{"compound": "Sn₃Mg₄SiN₈", "space_group": "R3m", "method": "PET-OMAD-S (machine-learned potential)", "elastic Debye temperature [K]": 515.9}
{"compound": "indium gallium aluminum phosphide In₂GaAlP₄", "space_group": "Cm", "method": "GFN1-xTB (tight binding)", "elastic Debye temperature [K]": 330.1}